| Compound | Symmetry | experiment | Theory | Result |
|---|---|---|---|---|
| α-beryllium monoxide | - | density = 3 g/cm³ (fiber), cohesive energy = 1183.1 kJ/mol, or 6.131 eV per atom (298.15 K, enthalpy of atomisation at 298 K) | PBE | density 2.96 g/cm³; energy above competing phases -2735 meV/atom; cohesive energy 6.16 eV/atom |
| monoclinic ordered CoSe0.5S1.5 | Pm | - | r2SCAN | density 5.35 g/cm³; energy above competing phases 25 meV/atom; cohesive energy 3.88 eV/atom; states at Fermi level 0.31 per eV per atom |
| trigonal CaH(BH4) | P3m1 | - | r2SCAN | density 1.51 g/cm³; energy above competing phases 44 meV/atom; cohesive energy 3.27 eV/atom |
| trigonal Ti2Te2S | P-3m1 | - | rev-vdW-DF2 | density 5.87 g/cm³; states at Fermi level 0.274 per eV per atom |
| cubic cesium rubidium bismuth fluoride (Cs2RbBiF6) | Fm-3m | - | r2SCAN | density 4.74 g/cm³; energy above competing phases 19 meV/atom; cohesive energy 3.79 eV/atom |
| monoclinic BiIrOS2 | C2/m | - | r2SCAN+D4 | density 9.60 g/cm³; energy above competing phases 100 meV/atom |
| monoclinic Cu3Mg2SbO6 | C2/m | - | r2SCAN | density 5.34 g/cm³; cohesive energy 4.59 eV/atom |
| monoclinic scandium nickel boride (ScNi2B2) | C2/c | - | r2SCAN | density 5.56 g/cm³; energy above competing phases 50 meV/atom; cohesive energy 5.72 eV/atom; states at Fermi level 0.53 per eV per atom |
| trigonal cadmium aluminum hafnium sulfide (CdAl2HfS6) | P-3m1 | - | r2SCAN+rVV10 | density 4.11 g/cm³; energy above competing phases 66 meV/atom; cohesive energy 4.68 eV/atom |
| monoclinic sodium technetium oxide (Na2TcO2) | C2/m | - | r2SCAN | density 4.32 g/cm³; energy above competing phases 133 meV/atom; cohesive energy 4.18 eV/atom |
| LaAgPb | P63mc | - | PBE | density 8.97 g/cm³; energy above competing phases -70 meV/atom; cohesive energy 3.74 eV/atom; states at Fermi level 0.11 per eV per atom |
| tetragonal cesium tin selenide (Cs2Sn2Se5) | I-42m | - | r2SCAN+rVV10 | density 4.25 g/cm³; energy above competing phases 59 meV/atom; cohesive energy 3.28 eV/atom |
| trigonal potassium iron fluoride (KFe2F6) | P-31c | - | r2SCAN+U | density 3.10 g/cm³; energy above competing phases 28 meV/atom |
| Na2TlLuO4 | P2/m | - | r2SCAN | density 7.66 g/cm³; energy above competing phases 21 meV/atom; cohesive energy 4.61 eV/atom |
| orthorhombic La(CO3)(OH) (lanthanum hydroxide carbonate) | Imm2 | - | r2SCAN+rVV10 | density 4.31 g/cm³; energy above competing phases 109 meV/atom; cohesive energy 5.96 eV/atom |
| Cs3Co2O5 | P21/m | - | r2SCAN+U | density 4.78 g/cm³; energy above competing phases 24 meV/atom |
| cubic ZrAl2 (zirconium dialuminide) | Fd-3m | ZrAl2 (P63/mmc): density = 4.561 g/cm³ (X-ray density) | r2SCAN | density 4.57 g/cm³; energy above competing phases -52 meV/atom; cohesive energy 4.90 eV/atom; states at Fermi level 0.21 per eV per atom |
| tetragonal zirconium manganese arsenide (ZrMn4As2) | P4_2/mnm | - | r2SCAN | density 7.28 g/cm³; energy above competing phases 88 meV/atom; cohesive energy 3.93 eV/atom; states at Fermi level 0.71 per eV per atom |
| triclinic titanium vanadium fluoride (TiVF6) | P-1 | - | r2SCAN+U | density 3.26 g/cm³ |
| CdZnF4 | I41/amd | - | r2SCAN | density 6.01 g/cm³; energy above competing phases 89 meV/atom; cohesive energy 3.44 eV/atom |
| tetragonal vanadium arsenide (V9As) | P4/m | - | PBEsol | density 6.82 g/cm³; states at Fermi level 1.27 per eV per atom |
| monoclinic Cs3CoO3(O2) | C2/m | - | r2SCAN+U | density 3.98 g/cm³; energy above competing phases 74 meV/atom |
| trigonal lithium thallium sulfide (Li10Tl2S7) | P3m1 | - | r2SCAN+rVV10 | density 3.39 g/cm³; energy above competing phases 37 meV/atom; cohesive energy 3.46 eV/atom |
| VW2CAs | Cmcm | - | r2SCAN | density 12.76 g/cm³; cohesive energy 6.32 eV/atom; states at Fermi level 0.587 per eV per atom |